Simulation summary

the hcp Ru(0001) / CsCl-type NiAl(110) junction, listed from the bottom up, matched at 11:6 surface cells, strained by up to 1.7%, close-packed rows parallel by RPBE (remark: the same calculation in r2SCAN missed its lab check; an idealized interface) -> work of adhesion between bottom Ru and top NiAl 3.41 J/m^2
CsCl-type RhAl(110) / 4 atomic planes of hcp Ru(0001) / CsCl-type RhAl(110) junction, bottom → top, 5:10:5 surface cells, ε_max = 3.3%, close-packed rows ∥ by PBEsol (remark: the same calculation in r2SCAN missed its lab check; an idealized interface) -> work of adhesion of the interface between Ru and the upper RhAl 4.20 J/m^2
Ir(111) under a methylated silica monolayer that faces it with 4 hydroxyl groups per Si8O12 cell, representing a low-k dielectric by rev-vdW-DF2 (remark: not checked against measurements; an idealized interface) -> work of adhesion, Wad 0.226 J/m^2
junction formed by inserting 4 atomic layers of hexagonal close-packed titanium (0001) between two (110) faces of body-centered cubic tungsten, bottom → top, 15:14:15 surface cells, ε_max = 1.3%, close-packed rows ∥ by PBEsol (remark: the same calculation in r2SCAN missed its lab check; an idealized interface) -> Wad (Ti/upper W) 5.38 J/m^2
fcc Au(111)/Ir(111) bimetal junction with fcc Ir, written bottom/top, 12:13 surface unit cells matched, mismatch strain up to 1.5%, each crystal twisted by 16° from the previous one (close-packed rows) by RPBE (remark: the same calculation in r2SCAN missed its lab check; an idealized interface) -> work of adhesion between the lower Au and the upper Ir 1.72 J/m^2
coincidence interface of C54 TiSi2(001) with two sheets of graphene, matched at 1:4 surface cells, rotated by 0.1°, graphene strained by -2.8% and -3.4%, with a the shortest axis and c the longest by r²SCAN (remark: this method missed its lab check; an idealized interface; the partner is strained, as a thick film wouldn't be; a lower structure may exist) -> work of adhesion, Wad 0.07 J/m^2, interfacial work of separation, each face keeping its own interfacial atoms 0.18 J/m^2
W(110)/NbSi2(0001) contact (bcc W, C40 NbSi2), written bottom/top, 11:4 surface unit cells matched, mismatch strain up to 2.1%, each crystal twisted by 11° from the previous one (close-packed rows) by RPBE (remark: the same calculation in r2SCAN missed its lab check; an idealized interface) -> work of adhesion between bottom W and top NbSi2 3.90 J/m^2
the hcp Os(0001) / fcc Ir(111) junction, listed from the bottom up, strained by up to 0.4%, close-packed rows parallel by RPBE (remark: the same calculation in r2SCAN missed its lab check; an idealized interface) -> work of adhesion between the lower Os and the upper Ir 4.97 J/m^2
7 atomic planes of B1 TaN(111), Ta-terminated, between CsCl-type RuSi(110) electrodes, lowest layer named first, shared in-plane supercell holding 8:11:8 surface cells, peak strain 3.6%, angle between close-packed rows across the lower interface 8°, across the upper 8° by RPBE (remark: the same calculation in r2SCAN missed its lab check; an idealized interface) -> adhesive work between TaN and the RuSi above it 3.56 J/m^2
fcc Cu(111) / Hf-terminated CuAl2-type Hf2Si(110) junction, written bottom/top, 13:3 surface unit cells matched, mismatch strain up to 0.9%, each crystal twisted by 11° from the previous one (close-packed rows) by RPBE (remark: the same calculation in r2SCAN missed its lab check; an idealized interface) -> work of adhesion between bottom Cu and top Hf2Si 2.42 J/m^2
hcp Ru(0001) / 4 atomic planes of Mo2N (fcc metal with ordered N in half of its octahedral holes)(001) / hcp Ru(0001) junction, lowest layer named first, shared in-plane supercell holding 17:6:17 surface cells, peak strain 2.3%, angle between close-packed rows across the lower interface 4°, across the upper 4° by r²SCAN (remark: this method missed its lab check; an idealized interface) -> adhesion strength as work of adhesion, Mo2N to overlying Ru 3.49 J/m^2
hcp Os(0001)/fcc Rh(111) interface, bottom-up, ≤ 0.9% lattice strain, aligned close-packed directions by r²SCAN (remark: this method missed its lab check; an idealized interface; it has moments that may be an artifact) -> work of adhesion between the lower Os and the upper Rh 5.45 J/m^2
coincidence interface of Cu(111) with two sheets of 2H-MoS2, near-coincidence 19:12 cell, rotated through 6.6°, MoS2 layer under -0.2% and -0.2% in-plane strain by rev-vdW-DF2 (remark: the same calculation in r2SCAN missed its lab check; an idealized interface) -> work of adhesion, Wad 0.84 J/m^2
fcc Rh(111) / 7 atomic planes of Ta-terminated WC-type TaN(0001) / fcc Rh(111) junction, bottom-up layer order, 16:13:16 surface meshes in the common cell, largest strain 1%, in-plane misorientation of close-packed rows 14° between layers 1 and 2 and 14° between layers 2 and 3, twinned electrodes by r²SCAN (remark: this method missed its lab check; an idealized interface; it has moments that may be an artifact) -> adhesion strength as work of adhesion, TaN to overlying Rh 5.75 J/m^2
Ti-terminated rock-salt TiN(111) / C11b MoSi2(110) junction, written bottom/top, 7:3 surface unit cells matched, mismatch strain up to 0.6%, each crystal twisted by 19° from the previous one (close-packed rows) by r²SCAN (remark: this method missed its lab check; an idealized interface) -> adhesion energy of MoSi2 on TiN 4.35 J/m^2
interface of fcc Ir(111) with overlying CsCl-type IrAl(110), bottom → top, 15:8 surface cells, ε_max = 1.9%, close-packed rows ∥ by RPBE (remark: the same calculation in r2SCAN missed its lab check; an idealized interface) -> work of adhesion between bottom Ir and top IrAl 3.38 J/m^2
CsCl-type RhAl(110) / CsCl-type IrAl(110) junction, bottom-up, ≤ 0.3% lattice strain, aligned close-packed directions by RPBE (remark: the same calculation in r2SCAN missed its lab check; an idealized interface) -> adhesion energy of IrAl on RhAl 3.39 J/m^2
fcc Ir(111)–C40 TaSi2(0001) contact, bottom → top, 3:1 surface cells, ε_max = 0.7%, close-packed rows ∥ by PBEsol (remark: the same calculation in r2SCAN missed its lab check; an idealized interface) -> work of adhesion between bottom Ir and top TaSi2 5.57 J/m^2
the bcc Mo(001) / Si-terminated C11b MoSi2(001) junction, listed from the bottom up, strained by up to 0.8%, close-packed rows parallel by PBEsol (remark: the same calculation in r2SCAN missed its lab check; an idealized interface) -> work of adhesion between bottom Mo and top MoSi2 5.49 J/m^2
fcc Cu(111)/Al(111) bimetal junction with fcc Al, written bottom/top, 9:7 surface unit cells matched, mismatch strain up to 0.7%, each crystal twisted by 19° from the previous one (close-packed rows) by PBEsol (remark: the same calculation in r2SCAN missed its lab check; an idealized interface) -> work of adhesion between the lower Cu and the upper Al 2.68 J/m^2
bcc Mo(110) / Nb-terminated A15 Nb3Al(001) junction, bottom → top, 12:3 surface cells, ε_max = 2.6%, close-packed rows ∥ by r²SCAN (remark: this method missed its lab check; an idealized interface) -> work of adhesion between bottom Mo and top Nb3Al 4.86 J/m^2
11 atomic planes of B1 TaN(111), Ta-terminated, between CsCl-type RuAl(110) electrodes, lowest layer named first, shared in-plane supercell holding 8:12:8 surface cells, peak strain 3%, angle between close-packed rows across the lower interface 7°, across the upper 7° by r²SCAN (remark: this method missed its lab check; an idealized interface; a layer is distorted or partly rebuilt; it has moments that may be an artifact) -> adhesive work between TaN and the RuAl above it 5.21 J/m^2
Os2Al3-type Ru2Al3(110) / 4 atomic planes of hcp Ru(0001) / Os2Al3-type Ru2Al3(110) junction, lowest layer named first, shared in-plane supercell holding 3:15:3 surface cells, peak strain 2.3%, angle between close-packed rows across the lower interface 25°, across the upper 25° by r²SCAN (remark: this method missed its lab check; an idealized interface) -> work of adhesion of the interface between Ru and the upper Ru2Al3 3.97 J/m^2
bcc Mo(110) / L12 Al3Lu(111) junction, bottom → top, 18:4 surface cells, ε_max = 2.3%, close-packed rows ∥ by PBEsol (remark: the same calculation in r2SCAN missed its lab check; an idealized interface) -> work of adhesion between bottom Mo and top Al3Lu 3.88 J/m^2